compound	symmetry	theory	average electron effective mass [m0]
triclinic Ac₂MoSbO₈	P1̄	r2SCAN+U	6.70
MoO3	P63/m	r²SCAN	6.30